Simulation summary

## HfNbSi (space group I4/mmm)
r²SCAN results
formation energy per atom: -0.7 eV atom⁻¹

## tetragonal YScMg₂ (space group #123)
r²SCAN results
formation energy per atom: -0.1 eV atom⁻¹